Simulation summary

When the (H(i) + Ge(Y)) complex in cubic Y2O3 (most stable configuration of each charge state) is calculated with hybrid DFT (HSE06) (remark: its two charges lie on unlike sites or axes; not checked against measurements), the transition level above the valence band top at a hydrostatic volume change of -1.5% (+2/0) is 3.386 eV, the transition level above the valence band top at a hydrostatic volume change of +1.5% (+2/0) is 3.191 eV, the transition level above the valence band top at -2% biaxial strain in the (001) plane in the most favourable orientation (+2/0) is 3.368 eV, the transition level above the valence band top at +2% biaxial strain in the (001) plane in the most favourable orientation (+2/0) is 3.114 eV, the transition level above the valence band top at -1% strain under uniaxial stress along [110] in the most favourable orientation (+2/0) is 3.300 eV and the transition level above the valence band top at +1% strain under uniaxial stress along [110] in the most favourable orientation (+2/0) is 3.261 eV.
We ran G0W0@ωB97X-D3(BJ)//ωB97X-D3(BJ) on gaseous TeOF (name: fluorooxotellurium) (remark: not checked against measurements) and found that its binding energy of occupied level 1 (counted from the highest, with levels of like energy grouped) is 9.4 eV, its binding energy of occupied level 2 (counted from the highest, with levels of like energy grouped) is 11.5 eV, its binding energy of occupied level 3 (counted from the highest, with levels of like energy grouped) is 11.5 eV, its binding energy of occupied level 4 (counted from the highest, with levels of like energy grouped) is 11.8 eV, its binding energy of occupied level 5 (counted from the highest, with levels of like energy grouped) is 12.6 eV and its binding energy of occupied level 6 (counted from the highest, with levels of like energy grouped) is 13.0 eV.
We ran DFT (r2SCAN) on the (N(i) + Hf(Al)) complex in wurtzite AlN (defect charge +1, near-Cs geometry, strictly C1) (remark: the structure changed as it relaxed) and found that its bond length N-N (at the defect) is 1.358 Å and its net spin moment is 1 μB.
When the (Si(Zn) + Cu(Zn)) complex in zincite (ZnO) (q = +1, point group C1) is calculated with DFT (r2SCAN), the mean distance from Si to 4 O neighbours (for the defect's Si) is 1.659 Å and the net spin moment is 0 μB.
When the aqueous cleavage of the Al-P bond of Al(OH)2(H2O)-PH2 (a cluster model of AlP) by acid hydrolysis with H3O⁺ (3 further explicit waters, etchant at 1 mol/L, hydrolysis) is calculated with ωB97M-V/C-PCM//B3LYP-D4 (remark: this method missed its lab check; the metal has fewer neighbors than in many solids, so may react far more easily than its film; the metal may hold too few waters; ωB97M-V's barriers on metals are below measured ones), the Gibbs energy barrier at 25 °C (largest rise from the reactants or any minimum reached first) is 39.1 kJ/mol and the log10 of the Eyring rate per bond in s⁻¹ (25 °C, 1 mol/L of etchant) is 5.9.
We ran r2SCAN+rVV10//rev-vdW-DF2 on the reaction Hf(CH3O)(MeCp)* → Hf(MeCp)* + CH3O* on Hf/N-terminated HfN(100) (remark: the same calculation in rev-vdW-DF2 missed its lab check) and found that its activation barrier from the adsorbed reactant is 1.66 eV.
When the (Si(C) + F(C)) complex in 4H-SiC (4H polytype, +3 charge state, C site with 4 Si neighbors at 1.89 Å) is calculated with DFT (r2SCAN) (remark: such values missed their lab check), the initial-state C 1s binding-energy shift from the perfect crystal (mean over 2 atoms 2.7 Å from the defect's centre) is 1.31 eV, the initial-state C 1s binding-energy shift from the perfect crystal (one atom 2.9 Å from the defect's centre) is 1.48 eV, the initial-state C 1s binding-energy shift from the perfect crystal (one atom 3.4 Å from the defect's centre, the lower in value of 2 sorts there) is 1.43 eV, the initial-state C 1s binding-energy shift from the perfect crystal (one atom 3.4 Å from the defect's centre, the higher in value of 2 sorts there) is 1.52 eV, the initial-state C 1s binding-energy shift from the perfect crystal (one atom 3.9 Å from the defect's centre) is 1.17 eV and the initial-state C 1s binding-energy shift from the perfect crystal (one atom 4.0 Å from the defect's centre, the lower in value of 2 sorts there) is 1.17 eV.
We ran r2SCAN molecular dynamics on the Ga PKA in GaSb (space group F-43m) (4 Sb nearest neighbours, 144-atom supercell at 0 K, initial velocity ~3° from [111] and 3° from the vector to one of those neighbours, aimed to miss the Sb atom 2.6 Å ahead by 0.1 Å) (remark: the pseudopotentials are a few % off in the closest collision) and found that its greatest kinetic energy of any other atom (after a recoil of 13.1 eV) is 9.4 eV and its greatest kinetic energy of any other atom (after a recoil of 14.3 eV) is 10.4 eV.
We ran r2SCAN+rVV10 on the reaction La-O + NH3 → La-NH2 + H-O of one molecule with one La-O bond in amorphous La2Hf2O7 (at one 2.57 Å bond picked as typical, with the attacked La bonded to 6 O, and the leaving O to 4 La at angles of 97°, 98° and 146° to the bond) (remark: barely checked against measurements; a learned potential made the glass; other bonds change too; probably about 0.2 eV too low, to judge by coupled cluster on molecules; the search is unsure in glasses with a metal; the attacked bond doesn't fully break; a higher saddle may lie on the way) and found that its transition-state energy (relative to the free gas and the empty glass) is 1.68 eV.
We ran DD-PBE0 on HSE06 geometries on S(Si) in zinc-blende SiGe (space group F-43m) (an ordered alloy, charge +1, spin 1/2, about Td symmetry, nucleus: Ge with 4 Si at 2.40 to 2.41 Å, 3.83 Å from the atom with the most spin, mean of 12 alike) (remark: the isotropic part lacks core polarization) and found that its isotropic ⁷³Ge hyperfine coupling a is -7.55 MHz and its axial ⁷³Ge hyperfine coupling b (A∥ = a + 2b) is -0.32 MHz.
We ran LAK with a full core hole on r2SCAN geometries on an O atom (neighbours Zn at 1.89 Å (which has 4 O), Ga at 2.10 Å (5 O), In at 2.19 Å (5 O), In at 2.37 Å (6 O), Zn at 2.50 Å (5 O)) in amorphous mixed oxide of indium, gallium and zinc in the atomic proportions 2:1:3 (defect-free quenched configuration #5, spectral broadening 1 eV, measured ZnO peak used as the energy calibration standard) (remark: such values missed their lab check; a learned potential made the glass) and found that its onset of the O K-edge absorption (where the cross-section reaches 0.25 Mb) is 531.60 eV, its centroid of the O K-edge absorption (over 528 to 548 eV) is 538.43 eV, its peak energy of the O K-edge absorption (1st of 2 peaks) is 533.3 eV and its peak energy of the O K-edge absorption (2nd of 2 peaks) is 539.7 eV.
We ran optB86b-vdW on r2SCAN geometries on Na migration by the interstitial mechanism in MoN (space group Pnma) (axes b < c < a) (remark: not checked against measurements; the perfect host can distort, which makes this less sure) and found that its migration barrier (along [010]) is 1.92 eV, its migration barrier (in all three dimensions) is 2.02 eV, its solution energy at the highest saddle (against bulk Na) is 10.00 eV, its energy of the true interstitial above the lowest form, where it takes a host atom's site is 0.67 eV and its migration barrier as a true interstitial, never resting on a host atom's site is 1.25 eV.
When the band of the antisymmetric C-H stretch of CH3 bonded to Si (the higher in wavenumber of 2 such; 2 modes per cell) at the reacting site after the step SiMe3(NMe2) → SiMe3* + NMe2* on clean (0001) surface of the β polymorph of Si3N4 (cell covering 1.5 square nanometres) is calculated with DFT-PBEsol (remark: not checked against measurements; the product may have lower forms), the infrared intensity (per cell, field normal to the surface) is 2.0 km/mol.
We ran r2SCAN+rVV10 on the ligand transfer F* + SiHCl(CH3)2 → Cl* + SiHF(CH3)2, which hands Cl to a top Mg atom (originally bonded to 5 F) on MgF2 surface with (110) orientation (simulation cell with a 1.58 nm² cross-section parallel to the surface) (remark: not checked against measurements) and found that its energy of the most strongly bound state found (relative to the separated reactants) is -1.34 eV.
We ran r2SCAN ΔSCF on a Zn atom (neighbours O at 1.88, 1.94, 2.03 and 2.12 Å; nearest metal Ga at 2.81 Å; 2.55 Å from the defect) at an O vacancy (charge +2; the missing O was bonded to 1 Ga and 2 Zn; nearest metals Zn at 2.5 Å, Zn at 2.5 Å, Ga at 2.8 Å, Ga at 3.1 Å and Ga at 3.4 Å) in a-GaZnO (Ga:Zn = 1:1) (remark: not checked against measurements; a learned potential made the glass; includes a lasting rearrangement of the glass; without the cell's charged background, about 0.2 eV higher per unit of positive charge) and found that its core-level Zn 2p binding-energy shift (relative to its element's mean in the defect-free film) is 0.42 eV.
We ran ωB97M-V/SMD//B3LYP-D4 on Hf-O bond breaking by H2O2(aq), without O-O scission, in HfO2 modeled as a Hf(OH)2F-OHf(OH)3 cluster (3 additional explicit water molecules, 1 M etchant, alternative to the lowest pathway found, incoming group binds to the metal first) (remark: this method missed its lab check; the metal has fewer neighbors than in many solids, so may react far more easily than its film; the metal may hold too few waters; ωB97M-V's barriers on metals are below measured ones; forms with a further bridge, which can be much lower, were left out) and found that its Gibbs energy barrier at 25 °C (largest rise from the reactants or any minimum reached first) is 72.7 kJ/mol.